{"compound": "ScF₃(100) slab at its fivefold-coordinated site", "system": "reaction Sc* + 3 F* + Hacnac(g) → Sc vacancy + ScF2(acnac)(g) + HF(g) (acnac = 4-iminopent-2-en-2-olate) at a top Sc atom (originally bonded to 5 F), 1.62 nm² slab cell", "method": "ωB97M-V//r2SCAN+rVV10", "remark": "r2SCAN+rVV10 missed its lab check on which materials etch; includes a rearrangement of the surface; the vacancy's form may be peculiar to r2SCAN+rVV10", "overall reaction energy per atom removed [eV]": 4.80}
{"compound": "(111) surface of β-PbF₂", "system": "reaction Pb* + 2 F* + CO(g) → Pb vacancy + PbF2(CO)(g) at a top Pb atom (originally bonded to 7 F), 1.35 nm² slab cell", "method": "RPBE//r2SCAN+rVV10", "remark": "not checked against measurements; the vacancy's form may be peculiar to r2SCAN+rVV10", "overall reaction energy per atom removed [eV]": 2.88}